First-principles data

orthorhombic Li2FeP4O12 in Pmna, No. 53, element: Li / HSE06 / average binding energy per Li atom: 5.08 eV / V_avg for 100% Li extraction: 5.08 V / ΔV/V0 on Li insertion (V0 = volume of the Li-free host): 13.1 % / decomposition energy after full lithium extraction (negative if stable): 131 meV atom⁻¹ / calculated energy gap Eg of the framework with all Li atoms removed: 0.73 eV